Computed values

thermal atomic layer deposition of Ni on Ni(111) from Ni(CH2CHCH2)2 and O2, with Ni(CH2CHCH2)2 dosed first, doses: 10 Pa for 2 s then 100 Pa for 10 s, with 5 s purges / a mean-field microkinetic model on rev-vdW-DF2 (worse than guessing on published processes) (remark: this model missed its lab check; the growth of metal is probably false, as such processes give oxides; may miss an oxide, with no Hubbard U; the model has no sink for the precursor's carbon, so any that stays limits growth; saturation is unsure, as dense layers rebuild the surface; by-products leave only because the model's crowding weakens their binding; unlimited, CVD-like growth from an endless supply of gas, with solid C favoured) / net Ni loading per cycle at T = 300 °C 4.3 atoms/nm² / net Ni loading per cycle at T = 400 °C 11 atoms/nm²
AB-type thermal ALD of NiSi (A = Ni(TMEDA)Cl2, B = SiH3Cl) on the Ni,Si-terminated NiSi(111) surface, doses: 10 Pa for 2 s then 100 Pa for 10 s, with 5 s purges, tmeda: tetramethylethylenediamine / a mean-field microkinetic model on optB88-vdW//rev-vdW-DF2 (worse than guessing on published processes) (remark: this model missed its lab check; growth from the precursor alone may be false; the model has no sink for the precursor's carbon, so any that stays limits growth; some by-products' volatility is assumed; self-limited growth; the amount may depend on the film's assumed reach; the deposit may be partly another silicide or the metal) / net Ni loading per cycle at T = 400 °C 12 atoms/nm² / net Si loading per cycle at T = 400 °C 16 atoms/nm²